{"compound": "AlBNP", "space_group": "P-6m2", "system": "-1.5% uniaxial strain along [11-20]", "method": "PBE+D3(BJ)", "energy relative to the unstrained structure [meV atom⁻¹]": 3.918, "tension-positive uniaxial stress [GPa]": -5.929}
{"compound": "ScGe2BiSe5", "space_group": "P3m1", "system": "-1% biaxial strain in the (0001) plane", "method": "rev-vdW-DF2", "energy relative to the unstrained structure [meV atom⁻¹]": 1.345, "average in-plane stress (tensile positive) [GPa]": -0.843}
{"compound": "monoclinic Ga2O3", "system": "+2% uniaxial strain along [010]", "method": "DFT-PBEsol", "energy relative to the unstrained structure [meV atom⁻¹]": 3.198, "tension-positive uniaxial stress [GPa]": 4.977}
{"compound": "ordered Ge0.25Si0.75C", "space_group": "P3m1", "system": "+0.75% biaxial strain in the (0001) plane", "method": "DFT-PBEsol", "energy relative to the unstrained structure [meV atom⁻¹]": 2.058, "average in-plane stress (tensile positive) [GPa]": 4.141}
{"compound": "AlBN2", "space_group": "R3m", "system": "+1% biaxial strain in the (0001) plane, other dimensions held", "method": "DFT-PBE", "energy relative to the unstrained structure [meV atom⁻¹]": 2.823, "average in-plane stress (tensile positive) [GPa]": 5.569}
{"compound": "CoNiCuAl3", "space_group": "Pm", "system": "-0.75% biaxial strain in the (010) plane", "method": "MACE-MPA-0 (machine-learned potential)", "energy relative to the unstrained structure [meV atom⁻¹]": 0.767, "average in-plane stress (tensile positive) [GPa]": -1.330}
{"compound": "MnCoAs", "space_group": "P4/nmm", "system": "+1% biaxial strain in the (001) plane", "method": "MACE-MPA-0 (machine-learned potential)", "energy relative to the unstrained structure [meV atom⁻¹]": 1.460, "average in-plane stress (tensile positive) [GPa]": 1.674}
{"compound": "rock salt KF", "system": "+1.6% biaxial strain in the (001) plane", "method": "DFT-r2SCAN", "energy relative to the unstrained structure [meV atom⁻¹]": 1.758, "average in-plane stress (tensile positive) [GPa]": 1.263}
{"compound": "Mg2SnSiN4", "space_group": "I-4", "system": "-3% biaxial strain in the (001) plane, other dimensions held", "method": "SevenNet-l3i5 (machine-learned potential)", "energy relative to the unstrained structure [meV atom⁻¹]": 23.40, "average in-plane stress (tensile positive) [GPa]": -10.66}
{"compound": "Al2SiO5", "space_group": "Pnnm", "system": "+4.5% uniaxial strain along [001]", "method": "rigid-ion Morse (force field)", "energy relative to the unstrained structure [meV atom⁻¹]": 16.05, "tension-positive uniaxial stress [GPa]": 10.58}
{"compound": "CuP2", "space_group": "P21/c", "system": "+0.75% shear strain between [010] and [001]", "method": "PET-OMat-S (machine-learned potential)", "energy relative to the unstrained structure [meV atom⁻¹]": 0.191, "stress in shear [GPa]": 0.483}
{"compound": "YScAl2N4", "space_group": "Pmm2", "system": "-1.5% biaxial strain in the (100) plane", "method": "PET-OMAD-S (machine-learned potential)", "energy relative to the unstrained structure [meV atom⁻¹]": 7.712, "average in-plane stress (tensile positive) [GPa]": -7.857}